First-principles data

When 3C-SiC (F-43m) with B on 6.25% of the C sites (3.0×10²¹ cm⁻³) (periodic array of neutral dopants, at the undoped r2SCAN lattice, site symmetry -43m) is calculated with r²SCAN (remark: not checked against measurements), the mean bond distance between the boron atom and its first neighbours is 1.933 Å, the displacement of the B atom from its ideal lattice site is 0.00 Å and the average first-nearest-neighbor (1NN) distance at the host site prior to substitution is 1.887 Å.

We ran r²SCAN on Si3Ge:B (P-4m2, 4.17% of Si sites, [B] = 1.5×10²¹ cm⁻³) (ordered alloy, periodic array of neutral dopants, site beside 4 Si, at the undoped r2SCAN lattice, site symmetry -42m) (remark: not checked against measurements; another form is close in energy, and other methods may prefer it) and found that its mean bond distance between the boron atom and its first neighbours is 2.098 Å, its displacement of the B atom from its ideal lattice site is 0.00 Å, its average first-nearest-neighbor (1NN) distance at the host site prior to substitution is 2.362 Å, its mean linear eigenstrain of the cell is -0.909 %, its fractional change in the c lattice constant if the supercell were relaxed is -0.848 % and its fractional change in lattice spacing normal to c if the supercell were relaxed is -0.940 %.